First-principles data

compound  symmetry  method  refractive index at long wavelengths  electronic permittivity  refractive index at 589 nm  birefringence at long wavelengths  birefringence at 589 nm  onset of direct absorption at 1 per μm [eV]
RaTl2Po2  #166  r2SCAN shifted to the HSE06 gap + spin-orbit coupling  3.58  12.8  3.98  0.514  0.065  1.17